Pt4Zn3Au in Fmm2 by r2SCAN meta-GGA => Au–neighbour distance averaged over the 12 closest atoms 2.783 Å
In4P3Sb in P1, No. 1, neutral vacant indium site (Va_In) (site 1 of 4), 32 atoms/cell by r2SCAN+rVV10 => calculated occupied-unoccupied gap 0.115 eV